Simulation summary

PBE run on LiSbO3 (space group R-3) finished: m_e* = 0.44 m0
r2SCAN run on monoclinic Si₂GeO₆ (space group C2, No. 5), Ga_Si defect, on 1 of 8 sublattice sites (remark: doubtful) finished: total magnetization of the cell = 0.351 μB, highest spin moment of any atom = 0.155 μB
r2SCAN run on orthorhombic ordered Mg₀.₅Zn₀.₅O (space group Cmmm, No. 65), (010) surface, d_slab = 7.8 Å finished: mean NN distance = 1.895 Å, height difference between the highest and lowest nuclei in the film = 6.894 Å, minimum atomic pair distance r_min = 1.888 Å
PET-OMat-S (machine-learned potential) run on orthorhombic SnCu₃ (space group Pmmn, No. 59), (100) surface, d_slab = 6.5 Å finished: surface energy = 0.96 J/m2
PET-OMat-S (machine-learned potential) run on cubic Al₄PdNiO₈ (space group F4̄3m, No. 216) finished: K_0 = 180 GPa
PBE run on OsRuAl4 (space group C2/m) (remark: doubtful: it includes the strain energy of another functional's geometry) finished: formation enthalpy = -0.60 eV atom⁻¹
RPBE run on cubic AuRb (space group Pm3̄m, No. 221), (110) surface, d_slab = 14.8 Å finished: calculated smallest direct gap = 0.953 eV
LDA run on rhombohedral Ge₂SiC (space group R3m, No. 160), (112̄0) surface, d_slab = 5.3 Å finished: work function Φ = 4.68 eV
PBE0@PBE run on ordered Cs₀.₅K₀.₅Br, (11-20) film, t ≈ 7 Å, outermost Cs atoms replaced with Tl finished: calculated electronic band gap = 5.10 eV
PBE run on orthorhombic MoTa (space group Cmmm, No. 65), (100) surface, d_slab = 8.1 Å finished: mean NN distance = 2.673 Å, height difference between the highest and lowest nuclei in the film = 6.282 Å, minimum atomic pair distance r_min = 2.615 Å
WC run on BCT-ZnO, (100) surface, d_slab = 8.3 Å finished: calculated smallest direct gap = 1.147 eV; vs expt.: bulk ZnO (wurtzite, P63mc): band gap = 3.2 eV
PBEsol run on TiHfCN (space group I-4m2), neutral C vacancy (next to 2 Hf and 4 Ti), 32-atom cell, from the pure elements finished: formation enthalpy = 0.93 eV
EAM (force field) run on tetragonal Ni₂Fe (space group I4/mmm, No. 139) finished: minimum optical phonon frequency ω_min at the Γ point (imaginary modes negative) = 183.1 1/cm
PBEsol run on high-temperature tetragonal NbPO₅, (100) surface, d_slab = 16.1 Å finished: electron affinity (EA) = 5.27 eV
r2SCAN run on TiNiCd (space group P-62m), Au substituting for Ni (next to 3 Cd, 2 Ni and 6 Ti), 11.1% Au finished: mean density of states in a window of roughly ±0.4 eV centred on E_F = 0.890 states/eV per atom
HSE06@PBE run on trigonal WSSe (space group P3̄m1, No. 164), sheet, 4-layer-thick film finished: electron affinity (EA) = 3.32 eV
PBE run on monoclinic ordered W₀.₇₅Mo₀.₂₅Ge₀.₇₅Si₁.₂₅ (space group Cm, No. 8), Zn_Ge defect (next to 1 Ge, 4 Si and 5 W), 16.7% Zn doping finished: mean density of states in a window of roughly ±0.4 eV centred on E_F = 0.266 states/eV per atom
PET-OMAD-S (machine-learned potential) run on tetragonal Ga₂Pt₂Y (space group I4/mmm, No. 139), (100) surface, d_slab = 4.1 Å finished: surface energy = 1.30 J/m2
PBEsol run on NiAs-type BiPt finished: mean Fermi velocity ⟨v_F⟩ = 8.746 10⁵ m/s
r2SCAN run on rhombohedral ordered AlP₀.₅As₀.₅ (space group R3m, No. 160), (112̄0) surface, d_slab = 4.0 Å finished: electron affinity (EA) = 3.66 eV
PBEsol run on trigonal ordered Cd₀.₅Zn₀.₅S (space group P3m1, No. 156), (112̄0) surface, d_slab = 5.9 Å finished: mean NN distance = 2.347 Å, height difference between the highest and lowest nuclei in the film = 4.480 Å, minimum atomic pair distance r_min = 2.238 Å
PBE run on monoclinic ordered Ta₀.₆Nb₀.₄C (space group C2/m, No. 12), V_Nb× defect, 30-atom simulation cell, with respect to the elemental phases (remark: doubtful: it includes the strain energy of another functional's geometry) finished: formation enthalpy = 3.85 eV
PET-MAD-S 1.6 (machine-learned potential) run on monoclinic ordered In₀.₅Al₀.₅As₀.₅Sb₀.₅ (space group Pm, No. 6) finished: atomic volume = 28.7 Å^3/atom
PBE run on tetragonal Ta₂Si (space group I4/mcm, No. 140), (101) surface, d_slab = 9.7 Å finished: work function Φ = 3.72 eV
r2SCAN+D4 run on hexagonal Rb3Sb (space group P63/mmc), (0001) surface, 22.3 Å film (remark: doubtful: it includes the strain energy of another functional's geometry) finished: surface energy = 0.19 J/m2
PBE run on Cs2BrCl (space group R-3m), (11-20) surface, 7.5 Å film finished: IP = 5.21 eV
PBEsol run on monoclinic GeSi₂N₄ (space group Pm, No. 6), V_N× defect (site 4 of 8), 28-atom simulation cell, with respect to the elemental phases finished: formation enthalpy = 2.58 eV
AM05 run on BaSrZrTiO6 (space group Pm) finished: reciprocal of the direction-averaged inverse hole effective mass = 1.323 m0
PET-MAD-S 1.6+D3(BJ) (machine-learned potential) run on tetragonal GeS₂ (space group I4̄2d, No. 122), V_S× defect, 30-atom supercell, Ge-rich conditions finished: formation enthalpy = 0.92 eV
r2SCAN run on SnGe (space group R-3m), (0001) surface, 14.1 Å film, hydrogen-capped finished: IP = 4.60 eV
PBEsol run on fct PtCo, (101) surface, d_slab = 13.1 Å (remark: doubtful: it includes the strain energy of another functional's geometry) finished: surface energy = 2.10 J/m2
PBEsol+D3(BJ) run on monoclinic ordered In₀.₂Ga₀.₈P₀.₂Sb₀.₈ (space group Cm, No. 8), (010) surface, d_slab = 8.6 Å finished: IP = 4.58 eV